DFT results

HSE06 on r2SCAN+rVV10 geometries gives antipolar HfO₂ (orthorhombic, Pbca, No. 61) with cation-site occupancies of 3.12% La and 3.12% Gd and a compensating O-site vacancy fraction of 1.56% (σ = 0, single SQS configuration, Hf₃₀LaGdO₆₃) (remark: not checked against measurements) an energy relative to the polar orthorhombic Pca2_1 phase of -12.4 meV per formula unit.

DFT-PBEsol predicts that scandium and niobium co-doped ZrO₂, antipolar orthorhombic phase (Pbca), at 12.5% and 12.5% of cation sites, respectively (σ = 0, single SQS configuration, Zr₂₄Sc₄Nb₄O₆₄) (remark: not checked against measurements) has an energy relative to the polar orthorhombic Pca2_1 phase of -10.6 meV per formula unit.

DFT-r2SCAN gives antipolar orthorhombic (Pbca) Hf0.5Zr0.5O2 with Ta on 6.25% of the cation sites and N on 3.12% of the anion sites (stress-free, one quasi-random Hf15Zr15Ta2O62N2 cell) (remark: not checked against measurements) an energy relative to the polar orthorhombic Pca2_1 phase of -10.7 meV per formula unit.

HSE06 on r2SCAN+rVV10 geometries predicts that the P21/c monoclinic phase of Hf₀.₅Zr₀.₅O₂ with Ge dopants occupying 6.25% of cation sites (σ = 0, single SQS configuration, Hf₁₅Zr₁₅Ge₂O₆₄) (remark: not checked against measurements) has an energy relative to the polar orthorhombic Pca2_1 phase of -60.1 meV per formula unit.

r2SCAN+rVV10 gives Hf₀.₇₅Zr₀.₂₅O₂ (T phase, P42/nmc symmetry) (σ = 0, single SQS configuration, Hf₂₄Zr₈O₆₄) (remark: this method missed its lab check) an energy relative to the polar orthorhombic Pca2_1 phase of 67.5 meV per formula unit.

r2SCAN+rVV10 predicts that tetragonal (P42/nmc) HfO2 with Gd on 12.5% of the cation sites, Ti on 6.25% of the cation sites and compensating vacancies on 3.12% of the O sites (stress-free, one quasi-random Hf26Gd4Ti2O62 cell) (remark: this method missed its lab check; the polar phase is strongly distorted; the tetragonal cell is distorted, and is tetragonal only on average; nearer to cubic than to tetragonal) has an energy relative to the polar orthorhombic Pca2_1 phase of -32.4 meV per formula unit.

DFT-PBEsol gives antipolar orthorhombic (Pbca) ZrO2 with La on 12.5% of the cation sites and compensating vacancies on 3.12% of the O sites, with the dopants filling adjacent cation planes in turn, normal to the polar phase's b axis (no external stress, supercell composition Zr₂₈La₄O₆₂) (remark: not checked against measurements) an energy relative to the polar orthorhombic Pca2_1 phase of -5.8 meV per formula unit.

HSE06 on r2SCAN+rVV10 geometries gives P42/nmc-phase ZrO₂ with 3.12% Gd and 3.12% Sc cation substitution, compensated by vacancies on 1.56% of the O sites (σ = 0, single SQS configuration, Zr₃₀GdScO₆₃) (remark: the same calculation in r2SCAN+rVV10 missed its lab check) an energy relative to the polar orthorhombic Pca2_1 phase of 5.9 meV per formula unit.

DFT-PBEsol predicts that antipolar orthorhombic Pbca ZrO₂ with a germanium cation fraction of 9.38% (σ = 0, single SQS configuration, Zr₂₉Ge₃O₆₄) (remark: not checked against measurements; the polar phase is strongly distorted) has an energy relative to the polar orthorhombic Pca2_1 phase of 39.0 meV per formula unit.

r2SCAN+rVV10 gives indium and niobium co-doped ZrO₂, antipolar orthorhombic phase (Pbca), at 6.25% and 6.25% of cation sites, respectively (σ = 0, single SQS configuration, Zr₂₈In₂Nb₂O₆₄) (remark: not checked against measurements) an energy relative to the polar orthorhombic Pca2_1 phase of -11.4 meV per formula unit.

DFT (LDA) predicts that non-polar orthorhombic (Pbcn) Hf0.5Zr0.5O2 with Mo on 12.5% of the cation sites and compensating vacancies on 6.25% of the cation sites (stress-free, one quasi-random Zr14Hf12Mo4O64 cell) (remark: not checked against measurements) has an energy relative to the polar orthorhombic Pca2_1 phase of 1.9 meV per formula unit.

DFT-r2SCAN gives m-Hf₀.₅Zr₀.₅O₂ (space group P21/c) with substitutional Y at 12.5% and Ti at 6.25% of cation sites plus charge-compensating vacancies at 3.12% of O sites (σ = 0, single SQS configuration, Hf₁₃Zr₁₃Y₄Ti₂O₆₂) (remark: not checked against measurements) an energy relative to the polar orthorhombic Pca2_1 phase of -32.3 meV per formula unit.

DFT (LDA) gives m-phase Hf₀.₅Zr₀.₅O₂ (P21/c) containing gadolinium at 12.5% and niobium at 12.5% of all cations (σ = 0, single SQS configuration, Hf₁₂Zr₁₂Gd₄Nb₄O₆₄) (remark: not checked against measurements) an energy relative to the polar orthorhombic Pca2_1 phase of -21.5 meV per formula unit.

DFT (LDA) gives scandium and tantalum co-doped ZrO₂, antipolar orthorhombic phase (Pbca), at 12.5% and 12.5% of cation sites, respectively (σ = 0, single SQS configuration, Zr₂₄Sc₄Ta₄O₆₄) (remark: not checked against measurements) an energy relative to the polar orthorhombic Pca2_1 phase of -14.6 meV per formula unit.

DFT-PBEsol predicts that iron-doped Hf₀.₅Zr₀.₅O₂, antipolar orthorhombic phase (Pbca), 12.5% of cation sites doped, 3.12% of oxygen sites vacant as compensation (σ = 0, single SQS configuration, Hf₁₄Zr₁₄Fe₄O₆₂) (remark: not checked against measurements) has an energy relative to the polar orthorhombic Pca2_1 phase of 1.9 meV per formula unit.

DFT-PBEsol gives t-phase HfO₂ (P42/nmc) with 3.12% Mg (cation-site basis) and 1.56% compensating O vacancies (O-site basis) (σ = 0, single SQS configuration, Hf₃₁MgO₆₃) (remark: the same calculation in r2SCAN+rVV10 missed its lab check) an energy relative to the polar orthorhombic Pca2_1 phase of 56.1 meV per formula unit.

DFT-r2SCAN gives P42/nmc-phase HfO₂ with 6.25% Y and 3.12% Ce cation substitution, compensated by vacancies on 1.56% of the O sites (σ = 0, single SQS configuration, Hf₂₉Y₂CeO₆₃) (remark: the same calculation in r2SCAN+rVV10 missed its lab check; the tetragonal cell has distorted in this method) an energy relative to the polar orthorhombic Pca2_1 phase of 36.4 meV per formula unit.

HSE06 on r2SCAN+rVV10 geometries predicts that non-polar orthorhombic (Pbcn) HfO2 with Al on 12.5% of the cation sites and compensating vacancies on 3.12% of the O sites, with the dopants filling adjacent cation planes in turn, normal to the polar phase's a axis (no external stress, supercell composition Hf₂₈Al₄O₆₂) (remark: not checked against measurements) has an energy relative to the polar orthorhombic Pca2_1 phase of -22.0 meV per formula unit.

r2SCAN+rVV10 predicts that monoclinic (P21/c) ZrO2 with Cr on 6.25% of the cation sites and compensating vacancies on 1.56% of the O sites (stress-free, one quasi-random Zr30Cr2O63 cell) (remark: not checked against measurements) has an energy relative to the polar orthorhombic Pca2_1 phase of -31.6 meV per formula unit.

r2SCAN+rVV10 gives the P21/c monoclinic phase of HfO₂ with Ti dopants occupying 6.25% of cation sites (σ = 0, single SQS configuration, Hf₃₀Ti₂O₆₄) (remark: not checked against measurements) an energy relative to the polar orthorhombic Pca2_1 phase of -48.3 meV per formula unit.

DFT-r2SCAN predicts that gadolinium-doped ZrO₂, antipolar orthorhombic phase (Pbca), 12.5% of cation sites doped, 3.12% of oxygen sites vacant as compensation (σ = 0, single SQS configuration, Zr₂₈Gd₄O₆₂) (remark: not checked against measurements; a more distorted form of the stress-free polar phase is lower) has an energy relative to the polar orthorhombic Pca2_1 phase of -12.5 meV per formula unit.

r2SCAN+rVV10 gives antipolar orthorhombic (Pbca) HfO2 with Gd on 6.25% of the cation sites and compensating vacancies on 1.56% of the O sites (stress-free, one quasi-random Hf30Gd2O63 cell) (remark: not checked against measurements) an energy relative to the polar orthorhombic Pca2_1 phase of -15.0 meV per formula unit.

DFT-r2SCAN gives gadolinium and niobium co-doped ZrO₂, antipolar orthorhombic phase (Pbca), at 12.5% and 12.5% of cation sites, respectively (σ = 0, single SQS configuration, Zr₂₄Gd₄Nb₄O₆₄) (remark: not checked against measurements) an energy relative to the polar orthorhombic Pca2_1 phase of -3.2 meV per formula unit.

HSE06 on r2SCAN+rVV10 geometries gives non-polar orthorhombic (Pbcn) HfO2 with Y on 6.25% of the cation sites, compensating vacancies on 1.56% of the O sites and uncompensated vacancies on 3.12% of the O sites (stress-free, one quasi-random Hf30Y2O61 cell) (remark: not checked against measurements; an electronic state is unsure) an energy relative to the polar orthorhombic Pca2_1 phase of 35.7 meV per formula unit.

HSE06 on r2SCAN+rVV10 geometries predicts that antipolar orthorhombic (Pbca) ZrO2 with Sc on 6.25% of the cation sites and Nb on 6.25% of the cation sites (stress-free, one quasi-random Zr28Sc2Nb2O64 cell) (remark: not checked against measurements) has an energy relative to the polar orthorhombic Pca2_1 phase of -4.5 meV per formula unit.

r2SCAN+rVV10 predicts that scandium and niobium co-doped ZrO₂, antipolar orthorhombic phase (Pbca), at 3.12% and 3.12% of cation sites, respectively (σ = 0, single SQS configuration, Zr₃₀ScNbO₆₄) (remark: not checked against measurements) has an energy relative to the polar orthorhombic Pca2_1 phase of -13.6 meV per formula unit.

DFT-r2SCAN gives tetragonal (P42/nmc) ZrO₂ co-doped with 3.12 at.% In and 3.12 at.% Nb (cation basis) (σ = 0, single SQS configuration, Zr₃₀InNbO₆₄) (remark: the same calculation in r2SCAN+rVV10 missed its lab check) an energy relative to the polar orthorhombic Pca2_1 phase of 28.1 meV per formula unit.

DFT-r2SCAN predicts that lanthanum-doped Hf₀.₅Zr₀.₅O₂, monoclinic P21/c polymorph, 12.5% cation-site substitution, 3.12% of O sites vacant as compensation (σ = 0, single SQS configuration, Hf₁₄Zr₁₄La₄O₆₂) (remark: not checked against measurements) has an energy relative to the polar orthorhombic Pca2_1 phase of -15.9 meV per formula unit.

r2SCAN+rVV10 predicts that P42/nmc-phase ZrO₂ with 6.25% La and 6.25% Y cation substitution, compensated by vacancies on 3.12% of the O sites (σ = 0, single SQS configuration, Zr₂₈La₂Y₂O₆₂) (remark: this method missed its lab check; the polar phase is strongly distorted) has an energy relative to the polar orthorhombic Pca2_1 phase of -32.1 meV per formula unit.

r2SCAN+rVV10 predicts that antipolar orthorhombic (Pbca) HfO2 with In on 6.25% of the cation sites and Ta on 6.25% of the cation sites (stress-free, one quasi-random Hf28In2Ta2O64 cell) (remark: not checked against measurements) has an energy relative to the polar orthorhombic Pca2_1 phase of -17.8 meV per formula unit.

r2SCAN+rVV10 gives cobalt-doped ZrO₂, monoclinic P21/c polymorph, 9.38% cation-site substitution, 4.69% of O sites vacant as compensation (σ = 0, single SQS configuration, Zr₂₉Co₃O₆₁) (remark: not checked against measurements) an energy relative to the polar orthorhombic Pca2_1 phase of -35.7 meV per formula unit.

DFT (LDA) predicts that antipolar orthorhombic (Pbca) HfO2 with Ce on 3.12% of the cation sites (stress-free, one quasi-random Hf31CeO64 cell) (remark: not checked against measurements) has an energy relative to the polar orthorhombic Pca2_1 phase of -16.9 meV per formula unit.